{"compound": "isolated neutral N–Nb atom pair", "system": "lowest electronic state found, head-on collision, vs. center-of-mass energy", "method": "scalar-relativistic ωB97M-V", "remark": "not checked against measurements", "distance of closest approach (at 1000 eV) [Å]": 0.4176, "distance of closest approach (at 3000 eV) [Å]": 0.2702}
{"compound": "alpha-quartz silica", "system": "C on the O site, defect charge +1, electron spin 1/2, point symmetry ~C1", "method": "HSE06", "remark": "this charge is never the stable one", "net spin on all the C atoms [electrons]": 0.72, "net spin on all the O atoms [electrons]": 0.22, "net spin on all the Si atoms [electrons]": 0.06}
{"compound": "Si(111) with one H on each top Si atom", "system": "etch step (*Si)GeBr3 + Br(g) → *Si• + GeBr4(g) (Br• breaking the last Ge-Si back bond, from the Ge side), surface unit cell of 1.15 nm²", "method": "r2SCAN+rVV10", "remark": "not checked against measurements; without the halogen atom's spin-orbit coupling", "adsorption energy before reaction (negative if bound) [eV]": -0.37, "reaction energy (from the separated reactants to the separated products) [eV]": -0.48, "reaction energy (from the separated reactants to the adsorbed products, before desorption) [eV]": -0.85}
{"compound": "reaction of surface-bound TiCl4 with one hydrogen adatom to yield TiCl3 and HCl, both adsorbed, on the Si-terminated (210) face of TiSi (b axis shortest, a axis longest)", "method": "rev-vdW-DF2", "Ti-Cl distance in the transition state (breaking bond) [Å]": 3.39, "Cl-H distance in the transition state (forming bond) [Å]": 1.42, "magnitude of the transition state's imaginary frequency (rigid slab) [cm-1]": 92, "net Bader charge on the adsorbate in the transition state [e]": -0.67, "zero-point correction to the forward barrier [eV]": -0.06}
{"compound": "Ge-Si oxidation reaction of GeH(SiH3)(OH)-SiH3 (a molecular model of SiGe) with aqueous peroxyacetic acid", "system": "stepwise oxidation mechanism, 3 additional explicit waters, etchant concentration 1 mol/L", "method": "LC-ωPBE-D3(BJ)/SMD//B3LYP-D4", "remark": "this method missed its lab check; the change with temperature is unreliable; ωB97M-V's barriers for Ge and SiGe are far above those from measured etch rates", "log10 of the Eyring rate per bond in s⁻¹ (80 °C, 1 mol/L of etchant)": -2.7}
{"compound": "bare Rh(111)", "system": "surface Rh atom (bonded to 9 Rh, and to Cl and Al of the adsorbate; 0.1 Å above the adsorbate-free surface's top heavy atom; one of 2 alike) beside intact adsorbed AlCl3, coverage 1.01 per nm²", "method": "r2SCAN on r2SCAN+rVV10 geometries", "remark": "at best metastable, as a reacted form is lower", "Bader charge of Rh (ground state) [e]": 0.00, "Bader charge of Rh (with the core hole, counting its charge) [e]": -0.10}
{"compound": "InGaZnO4 in the amorphous phase", "system": "O atom (neighbours Ga at 1.88 Å (which has 4 O), Zn at 1.97 Å (4 O), In at 2.06 Å (4 O); 2.78 Å from the defect) at an O vacancy (charge +2; the missing O was bonded to 3 In and 1 Ga; nearest metals Ga at 2.1 Å, In at 2.3 Å, In at 2.4 Å, In at 2.5 Å and Zn at 3.1 Å)", "method": "HSE06 on r2SCAN geometries", "remark": "such values missed their lab check; a learned potential made the glass; includes a lasting rearrangement of the glass; the sign means little, as η is near 1", "quadrupole coupling C_Q of ¹⁷O [MHz]": -4.11, "field-gradient asymmetry η": 0.89}
{"compound": "N dangling bond bonded to two Si, close to the interface of Si3N4 on polar GaN faces", "system": "3.4 Å into the amorphous Si3N4 from interface 2, the N face, (000-1), of GaN against Si3N4, Fermi level at the VBM of GaN, against H2 molecules", "method": "HSE06", "remark": "one site in one model; the defect moves or rebonds away from this site; not checked against measurements", "formation energy from the H-passivated site (charge +1) [eV]": 0.99}
{"compound": "Sc-doped wurtzite AlN with Sc on 37.5% of cation sites", "system": "stress-free, single Al30Sc18N48 special quasirandom structure, collective polarization reversal through the hexagonal-BN-like intermediate", "method": "PBEsol", "remark": "not checked against measurements", "energy of the reversed state relative to the start, with the dopants left in place [meV per formula unit]": -0.4}
{"compound": "amorphous HfO2 with 6.7 OH/nm²", "system": "reaction [C5H7O2]* + HfCl4 → Cl* + [C5H7O2]HfCl3* at a full inhibitor layer of acetylacetone (enol) (bound by Hacac + OH* → C5H7O2* + H2O; 3.3 per nm²), 1.19 nm² surface unit cell", "method": "rev-vdW-DF2//r2SCAN+rVV10", "remark": "not checked against measurements; one patch of a glass that a learned potential made; the top may be a constrained point on the way into the layer", "transition-state energy (relative to the separated reactants) [eV]": -0.31}
{"compound": "2H-tungsten diselenide", "system": "B on the Se site", "method": "DD-RSH-CAM", "distance from the B atom to its nearest neighbour, W (charge 0) [Å]": 2.09, "displacement of the B atom from the lattice site (charge 0) [Å]": 0.78, "distance from the B atom to its nearest neighbour, W (charge -1) [Å]": 2.12, "displacement of the B atom from the lattice site (charge -1) [Å]": 0.74}
{"compound": "SiBr2Cl2* dissociation into SiBr2Cl* and Cl* on the Si-terminated C49-TiSi2(021) surface (a < c < b)", "method": "rev-vdW-DF2", "Si-Cl distance in the transition state (breaking bond) [Å]": 2.28, "magnitude of the transition state's imaginary frequency (rigid slab) [cm-1]": 73, "net Bader charge on the adsorbate in the transition state [e]": -0.39, "zero-point correction to the forward barrier [eV]": -0.03}